First-principles data

* Sc6Mg2CS (space group Fm-3m): r2SCAN enthalpy of formation -0.6 eV per atom
* Hf₂Ni₄ScSi₄ (space group Immm, No. 71): r2SCAN enthalpy of formation -0.9 eV per atom
* HfMgSc₂ (space group R-3m, No. 166): r2SCAN enthalpy of formation 0.0 eV per atom
* IrTa₂W (space group P4/mmm, No. 123): r2SCAN enthalpy of formation -0.4 eV per atom